Computed values

Ge1 Sb1 Te4 Y1 (Cm, #8) by strained cells' stresses (r2SCAN) => P-wave modulus M as provided to AMSET 34 GPa
Ge1 N2 Ti4 (Cmcm, #63) by r2SCAN => Drude plasma frequency calculated with r2SCAN 2.93 eV, ρ(300 K) for 8 nm × 8 nm wire from r2SCAN 37.5 μΩ cm, phonon-limited resistivity at 77 K from the Ziman formula (r2SCAN) 3.46 μΩ cm, Drude relaxation time at room temperature (r2SCAN) 13.1 fs, temperature coefficient of the phonon-limited resistivity at room temperature 0.431 % per K, ratio of the largest to the smallest principal resistivity calculated with r2SCAN 2.95